TaSi₂ (P6₂22, hexagonal), silver diffusion via vacancies, occupying the Ta lattice site, associated with a missing Ta atom; PBEsol on r²SCAN geometries (remark: the same calculation in r2SCAN missed its lab check; an upper bound; a lower path may be missing); extrinsic diffusion activation energy (fixed vacancy concentration): 5.40 eV